Computed values

Calculations on rock-salt CsH [Fm3̄m] with PBE0 yield a calculated min. direct gap of 3.97 eV. In the lab, CsH (Fm-3m) shows a band gap of 4.4 eV (at zero pressure).